Formula	Space group	System	Theory	Remark	Result
LaPdGaAl	R3m, No. 160	(11-20)-oriented surface, 8.5 Å thick	HSE06	-	calculated bandgap energy 0.00 eV
Ru4CoAu4	I4/mmm, No. 139	-	HSEsol	-	calculated bandgap energy 0.00 eV
YI3	R-3	sheet, 2 layers	LDA	-	electron affinity 3.84 eV
WCo8	I4/mmm, No. 139	(001)-oriented surface, 5.2 Å thick	r2SCAN	-	electron work function 4.49 eV
Y6ZnGeN8	P-42m, No. 111	neutral zinc-on-yttrium antisite defect (site 3 of 3), 32 atoms per supercell	PBEsol	-	net spin magnetization integrated over the cell 1 μB; maximum site-projected spin moment 0.162 μB
Nb2WAlC2	P6_3mc, No. 186	tin replacing aluminum, site fraction 1/8	HSE06	-	DOS near E_F (about ±0.4 eV) 0.346 states/eV per atom
LaRh2SiP	I4mm, No. 107	-	PBEsol	-	DOS near E_F (about ±0.4 eV) 0.528 states/eV per atom
ZnCd7SeTe7	Pmm2, No. 25	-	WC	doubtful: it includes the strain energy of another functional's geometry	formation energy from the elements -0.38 eV atom⁻¹